crystal & system & method & remark & energy of the conduction valley at K relative to the valley between Γ and K (undoped host) [eV] & change on doping in the energy of the conduction valley at K relative to the valley between Γ and K [eV] \\
\hline
N-substituted 2H-MoS2 (P63/mmc, 2.08% of S replaced, N_N = 7.7×10²⁰ cm⁻³) & bulk layered structure, periodically repeated neutral impurities, r2SCAN+rVV10 lattice of the pure host, spin-orbit coupling not included & TASK on r2SCAN+rVV10 geometries & not checked against measurements & -0.071 & -0.087 \\